Simulation summary

According to PBEsol on HSE06 geometries, interstitial Fe in zinc-blende SiGe (space group F-43m) (an ordered alloy, charge +1, spin 3/2, about C3v symmetry, nucleus: Ge with 4 Si at 2.38 to 2.40 Å, 4.89 Å from the atom with the most spin) has a net spin on the atom (in its Voronoi cell) of 0.024 electrons.
At the rev-vdW-DF2 level, an ordered monolayer of the phosphonic acid C12H27O3P (R-PO(OH)2 → RPO3* + H2, R = dodecyl) on pristine Ru(0001) (grafting density 3.97 molecules/nm², 1 per simulation cell) (remark: this kind of calculation missed its lab check; such changes were mostly too negative) shows a change in work function on coating of -1.18 eV.